Formula & Space group & System & Theory & Remark & Result \\
\hline
Mo at the (20-21)[1-210] symmetric tilt grain boundary in hcp Ru & - & substituting for Ru, 4.18 solute atoms per nm² & LAK + Landauer transport & the same calculation in r2SCAN missed its lab check on pure metals' clean boundaries; may not be converged & solute contribution to the specific grain boundary resistance 0.096 fΩ m²; resistance-area product 0.562 fΩ m²; mean reflection coefficient for electrons 45.8 %; Landauer conductance per unit cross-sectional area 0.8144 ×10¹⁵ S/m² \\
the aqueous cleavage of the Si-O bond of Si(OSiH3)2(OH)-OSiH3 (a cluster model of SiO2) by NH2OH (by its O) & - & 3 further explicit waters, etchant at 1 mol/L, associative path & LC-ωPBE-D3(BJ)/SMD//B3LYP-D4 & this method missed its lab check; the change with temperature is unreliable & per-bond log10 TST rate (rate in s⁻¹) for 1 M etchant at T = 80 °C -2.3 \\
NH₃-assisted hydrolysis of the Si–N bond in the silicon nitride cluster model SiF₃-NHSiH₃ in aqueous solution & - & associative attack at 1 molar etchant, with 3 more water molecules included explicitly & ωB97M-V/C-PCM//B3LYP-D4 & this method missed its lab check; no saddle was found, so a constrained structure stands in for it & Gibbs energy of activation Δ‡G for TS1 measured from the isolated reactants (formation of the Si-O bond, 25 °C) 33.3 kJ/mol \\
SiBCN glass (H atomic fraction 8%, model stoichiometry Si₂₈B₂₄N₅₄C₈H₁₀) & - & reaction B-C + H2 → B-H + H-C of one molecule with one B-C bond, at one representative 1.55 Å B–C bond, attacked B coordinated by 2 N and 1 C, leaving C by 2 B and 2 Si at 99°, 111° and 118° to that bond & transition-state theory on r²SCAN+rVV10 & not checked against measurements; the glass is a bond-switching model; other bonds change too; this glass's gap and easiest reactions may be those of defects; may be several orders of magnitude too high; no tunnelling or back reaction & intrinsic rate constant at 25 °C with the molecule in place at the bond (log10 of the value in s⁻¹) -25.9; log10 per-bond rate (s⁻¹, equilibrated with 1 bar of gas, 25 °C) -30.0 \\
amorphous SiO₂ with 4.1×10¹⁴ OH/cm² & - & reaction O-H* + O-TaCl4* → (O)2TaCl3* + HCl (later ligand exchange; following O-H* + TaCl5 → O-TaCl4* + HCl; the grafted Ta is bonded to one O and one OH of the surface), slab model with a 1.45 nm² lateral cell & transition-state theory on HSE06-D3(BJ)//r²SCAN+rVV10 & r2SCAN+rVV10 missed its lab check on barriers; a higher saddle may lie on the way; one patch of a glass that a learned potential made; the products lie above the transition state; the saddle may be that of another motion & log10 of the rate coefficient for crossing the barrier, in s⁻¹, at 100 °C 7.4; log10 of the rate coefficient for crossing the barrier, in s⁻¹, at 200 °C 8.5; log10 of the rate coefficient for crossing the barrier, in s⁻¹, at 300 °C 9.3; log10 of the rate coefficient for crossing the barrier, in s⁻¹, at 400 °C 9.8 \\
H₂O₂ on NH₂/H-terminated Si(100)-(2×1), one of each per dimer, with the NH₂ groups all on one side of the dimer row & - & coverage 0.85 per nm², reacted: split into OH2 (unbound) and O (on Si), 1 O-O and 1 O-H bonds opened and 1 O-H bond formed & rev-vdW-DF2//r²SCAN+rVV10 & not checked against measurements; other products may be lower & energy change on reactive adsorption of the gas-phase molecule (negative if exothermic) -5.65 eV \\
SiF₃I* → SiF₂I* + F* on the Si-terminated C54-TiSi₂(111) surface & - & - & optB88-vdW//rev-vdW-DF2 & not checked against measurements & energy of reaction with all species adsorbed separately -0.32 eV \\
GaAs & F-43m & recoiling As atom, bonded to 4 Ga, 144-atom cell at 0 K, kicked along [0.17 -1 0.01], 48° from pointing at a bonded neighbour, on a line that passes 1.6 Å from the Ga atom 4.4 Å ahead, one trajectory after a recoil of 15.7 eV & r²SCAN molecular dynamics & - & PKA displacement at t = 6.57 fs 0.41 angstrom; PKA displacement at t = 8.39 fs 0.53 angstrom; PKA displacement at t = 12.16 fs 0.75 angstrom; PKA displacement at t = 18.21 fs 1.08 angstrom; PKA displacement at t = 27.2 fs 1.52 angstrom; PKA displacement at t = 39.64 fs 2.07 angstrom \\
gaseous Ag(PMe3) & - & name: (trimethylphosphine)silver & ωB97X-D3(BJ) & - & d(Ag–P) 2.487 angstrom \\
Si₃H₈ on the Si-terminated (111) surface of NiSi₂ & - & - & rev-vdW-DF2 & this method missed its lab check on binding energies & Gibbs free energy change on adsorption (harmonic) at 200 °C and 10 Pa 0.71 eV; Gibbs free energy change on adsorption (harmonic) at 300 °C and 10 Pa 0.95 eV; Gibbs free energy change on adsorption (harmonic) at 400 °C and 10 Pa 1.19 eV \\
clean W(110) & - & ordered monolayer of the thiol C12H26S (R-SH → RS* + ½ H2, R = dodecyl), Γ = 4.72 molecules nm⁻², 1/cell & rev-vdW-DF2 & not checked against measurements & per-molecule reaction energy ΔE_r (from the uncoated surface and gaseous reactant, ΔE_r < 0 favorable) -3.35 eV; reaction energy per unit area relative to the uncoated surface and gas-phase molecules (negative = favorable) -15.8 eV/nm²; work function Φ of the uncoated substrate 5.07 eV \\
gaseous Si(NMe2)(OEt) & - & name: (dimethylamido)(ethoxo)silicon & ωB97M-V//ωB97X-D3(BJ) & - & Si(3s) character of the hole left by vertical ionisation 37 %; Si(3p) character of the hole left by vertical ionisation 33 %; O(2p) character of the hole left by vertical ionisation 15 %; N(2p) character of the hole left by vertical ionisation 4 %; C(2p) character of the hole left by vertical ionisation 4 %; r_rms of the orbital vacated on vertical ionisation 1.6 angstrom \\
polar Pca2₁ phase of HfO₂ with 12.5 cat.% Ce & - & one Hf₂₈Ce₄O₆₄ quasi-random supercell as a single-domain (111) film, equibiaxial strain of 0%, Voigt axes set with 1 on the long axis and 3 on the polarization vector counted from the fluorite structure & r²SCAN+rVV10 & - & piezoelectric tensor component e33 at fixed internal coordinates 0.62 C m⁻²; relaxed-ion minus clamped-ion piezoelectric constant e33 -2.13 C m⁻²; clamped-ion elastic constant C33 435 GPa \\
Al₃Os₂ & I4/mmm, no. 139 & V_{Al} & PBEsol + transition-state theory with r²SCAN vibrations & the same calculation in r2SCAN missed its lab check on diffusion in compounds; uses lower magnetic states in which it wasn't relaxed & lg D of the defect itself, ⊥ c, 300 °C, D in cm² s⁻¹ -10.4 \\
gaseous Ir(CO)4 & - & - & PBE0-D3(BJ) & - & d_Ir-C (central atom-ligand bond) 1.915 angstrom; IAO charge on the central Ir 0.58 e; net Bader charge on the Ir center 0.58 e \\
gas-phase reaction SiH2(NMe2)2 + HF → SiHF(NMe2)2 + H2 & - & - & r²SCAN-D4//PBE0-D3(BJ) & not checked against measurements; the barrier from the reactants' complex may be much higher & one-step activation enthalpy at 298 K relative to the separated reactants 81.1 kJ/mol \\